DFT results

Ga2AlP3 [P3m1], neutral Al vacancy, 24-atom cell, from the pure elements by GGA-PBEsol (remark: doubtful: it includes the strain energy of another functional's geometry) -> formation enthalpy 4.73 eV
trigonal In<sub>3</sub>As<sub>2</sub>Sb [#156], neutral antisite As on the Sb sublattice (As<sub>Sb</sub>), 24-atom host supercell, chemical potentials taken from the elemental phases by GGA-PBE (remark: doubtful: it includes the strain energy of another functional's geometry) -> formation enthalpy -0.59 eV
cubic ordered Ga<sub>0.25</sub>Al<sub>0.75</sub>N [#215], neutral vacant Ga site (Va<sub>Ga</sub>), 32-atom host supercell, chemical potentials taken from the elemental phases by GGA-PBEsol -> formation enthalpy 7.60 eV
BiSbSe<sub>2</sub>Te, neutral vacant Te site (Va<sub>Te</sub>) (next to 4 Bi and 2 Sb) in a sheet, 20-atom host supercell, chemical potentials taken from the elemental phases by r2SCAN meta-GGA (remark: doubtful: it includes the strain energy of another functional's geometry) -> formation enthalpy 1.80 eV